Sn2BaO3 (No. 15) by r²SCAN => elastic tensor component C44 19.3 GPa, elastic tensor component C55 18.9 GPa, elastic tensor component C66 12.2 GPa, elastic tensor component C15 -7.3 GPa, elastic tensor component C25 -3.0 GPa, elastic tensor component C35 -6.4 GPa
Zn4AgBa2Si3 (No. 115) by r²SCAN => R(450 nm) 54 %, R(550 nm) 54 %, R(633 nm) 53 %, R(650 nm) 52 %
cubic lanthanum aluminate by r²SCAN => elastic tensor component C11 362 GPa, elastic tensor component C12 137 GPa, elastic tensor component C44 170 GPa
Nb3Ba2TlO10 (No. 123) by r²SCAN shifted to the HSE06 gap => direct absorption edge (α = 1 μm⁻¹) 3.81 eV, calculated absorption edge offset above Eg 0.99 eV, direct absorption edge (α = 10 μm⁻¹) 4.88 eV, direct optical absorption coefficient α at λ = 589 nm 0.00 per μm, theoretical maximum power conversion efficiency of a 0.5 μm thick solar cell from direct absorption 0.2 %